DFT results

Task: estimate the r²SCAN+rVV10 result for an O atom (in a molecule with no bond to the surface; bonded to C; accepting an H bond from N) of intact adsorbed acetic acid on β-Si3N4(0001) (6.0 NH2/nm², 6.0 NH/nm²) (0.67 nm⁻² coverage).
Answer: d(O–C) 1.22 angstrom, r(H···A) as hydrogen-bond acceptor from N–H 2.17 angstrom and height along the surface normal, measured from the adsorbate-free slab's topmost heavy atom 2.3 angstrom